* orthorhombic La₄GeTe₃ in Cmmm, Se incorporated on the Te sublattice (Se_Te) (site 2 of 2), 1/12 substitution: DFT-r2SCAN density of states within about 0.4 eV of the Fermi energy 0.447 states/eV per atom
* La2CoPdC in P4/mmm, Zn substituting for Pd, 1 in 6: AM05 (remark: doubtful: it includes the strain energy of another functional's geometry) ΔE_sub 0.8 eV
* tetragonal gold antimonide Au₈Sb in I4/mmm: SevenNet-l3i5 (machine-learned potential) heat of formation 0.0 eV per atom
* D03 Fe₃Si, Re incorporated on the Fe sublattice (Re_Fe) (next to 8 Fe), 1/24 substitution: DFT-HSE06 density of states within about 0.4 eV of the Fermi energy 0.344 states/eV per atom, spin polarisation of the electronic states near the Fermi level -35.73 %, total spin magnetic moment of the cell 62.57 μB, maximum local spin moment 2.963 μB
* orthorhombic Y₂Pd₆PS₇ in I222, middle impurity pair: DFT-PBEsol density of states within about 0.4 eV of the Fermi energy 0.254 states/eV per atom
* tetragonal Cs₂TaSI₅ in I4mm, P incorporated on the S sublattice (P_S), 1/4 substitution: rev-vdW-DF2 computed largest gap near EF 0.661 eV, computed HOMO-LUMO gap 0.000 eV
* tetragonal Yb-Ga-Al compound YbGa₂Al₂(100) surface in I4/mmm, thickness t = 4.1 Å: DFT-PBEsol E_vac − EF 4.2 eV
* monoclinic titanium palladium antimonide Ti₁₀PdSb₅ in C2, neutral Sb vacancy (V_Sb) (next to 10 Ti), supercell size: 32 atoms: r2SCAN+SOC density of states within about 0.4 eV of the Fermi energy 0.992 states/eV per atom